Simulation summary

VMoN2 (P3m1)
functional: r²SCAN
density of electronic states g(E) within roughly 0.2 eV on either side of the Fermi level: 0.409 states/eV per atom

Sc₂RuFeO₆ (C2/m, no. 12)
functional: SCAN
density of electronic states g(E) within roughly 0.2 eV on either side of the Fermi level: 0.246 states/eV per atom
spin polarization around the Fermi energy: -81.59 %
maximum local spin moment: 3.826 Bohr magnetons

TaTiC₂ (P4/mmm, no. 123)
functional: revPBE
density of electronic states g(E) within roughly 0.2 eV on either side of the Fermi level: 0.306 states/eV per atom
average Fermi velocity: 6.831 10⁵ m/s

Ni2GaAs (Pmc21)
functional: GGA-PBEsol
density of electronic states g(E) within roughly 0.2 eV on either side of the Fermi level: 0.378 states/eV per atom

Nb₂Ti₂CN (Pm, no. 6)
functional: MS2
density of electronic states g(E) within roughly 0.2 eV on either side of the Fermi level: 0.457 states/eV per atom

Ta₆C₂N (P312, no. 149), +0.75% biaxial strain in the (0001) plane
functional: r²SCAN
density of electronic states g(E) within roughly 0.2 eV on either side of the Fermi level: 0.309 states/eV per atom

Re₃B (Cmcm, no. 63), at 12 GPa
functional: PBE+rVV10L
density of electronic states g(E) within roughly 0.2 eV on either side of the Fermi level: 0.553 states/eV per atom

WAl₃ (I4/mmm, no. 139)
functional: RPBE+SOC
density of electronic states g(E) within roughly 0.2 eV on either side of the Fermi level: 0.699 states/eV per atom
average Fermi velocity: 3.545 10⁵ m/s